First-principles data

Task: estimate the PET-OMAD-S (machine-learned potential) result for ordered Hf0.6Ti0.4N [R-3m, rhombohedral].
Answer: volume 11 Å³/atom

Q: What does DFT (PBE) give for Ti2MoVSi4 [Pmm2]?
A: The D(E) averaged from about 0.2 eV below to about 0.2 eV above EF is 0.595 states/eV per atom.

Q: What does SevenNet-0 (machine-learned potential) give for Al3AsSb2 [P3m1, trigonal]?
A: The volume is 28 Å³/atom.

Q: What does DFT-LDA give for Co3Fe2Ni [P3m1, trigonal] (under biaxial strain of +1.5% in the (11-20) plane)?
A: The calculated Eg is 0.0 eV.

Q: What does HSE06@PBE give for Mo2S6W [Cm, monoclinic] (-1.5% axial strain in the [010] direction)?
A: The calculated direct gap Eg,dir is 1.831 eV.

Task: estimate the MACE-MPA-0 (machine-learned potential) result for Cs3Cl2I [P-6m2] (remark: without LO-TO splitting).
Answer: highest Γ-point phonon frequency 148 cm⁻¹

Task: estimate the DFT (PBEsol) result for ordered Ga0.25Al0.75N [Cm, monoclinic].
Answer: effective mass of electrons 0.27 m_0

Task: estimate the DFT (PBEsol) result for ordered Si0.5Ge0.5 [P-3m1, trigonal].
Answer: formation enthalpy 0.0 eV/atom